{"compound": "MnNi2", "space_group": "I4_1/amd, no. 141", "system": "(001) face, 5.4 Å thin film", "method": "DFT (LDA)", "electronic DOS in a window of about ±0.2 eV centered on the Fermi energy [states/eV per atom]": 1.336, "largest atomic spin magnetic moment [μ_B]": 3.426}
{"compound": "TaRh3", "space_group": "P6_3/mmc, no. 194", "system": "(0001) face, 8.8 Å thin film", "method": "DFT-r2SCAN", "electronic DOS in a window of about ±0.2 eV centered on the Fermi energy [states/eV per atom]": 1.184}
{"compound": "La2Pd6Zn", "space_group": "P-3m1, no. 164", "system": "(10-11) face, 7.6 Å thin film", "method": "BEEF-vdW", "electronic DOS in a window of about ±0.2 eV centered on the Fermi energy [states/eV per atom]": 0.321}
{"compound": "Ti2Bi", "space_group": "I4/mmm, no. 139", "system": "(100) face, 10.2 Å thin film", "method": "DFT (LDA)", "electronic DOS in a window of about ±0.2 eV centered on the Fermi energy [states/eV per atom]": 1.639}
{"compound": "SrLaPt2P2", "space_group": "P-3m1", "system": "(11-20) surface, 4.1 Å film", "method": "DFT-PBEsol", "remark": "doubtful", "electronic DOS in a window of about ±0.2 eV centered on the Fermi energy [states/eV per atom]": 0.443}
{"compound": "Sc2Rh4Pt2B", "space_group": "I4/mmm, no. 139", "method": "r²SCAN+SOC", "electronic DOS in a window of about ±0.2 eV centered on the Fermi energy [states/eV per atom]": 0.700}
{"compound": "Zr2Ru3PdSi3", "space_group": "Amm2, no. 38", "system": "(010) face, 5.4 Å thin film", "method": "DFT-r2SCAN", "electronic DOS in a window of about ±0.2 eV centered on the Fermi energy [states/eV per atom]": 0.733}
{"compound": "SrAgGe3", "space_group": "I4mm, no. 107", "system": "(100) face, 4.5 Å thin film", "method": "DFT-r2SCAN", "remark": "doubtful", "electronic DOS in a window of about ±0.2 eV centered on the Fermi energy [states/eV per atom]": 0.550}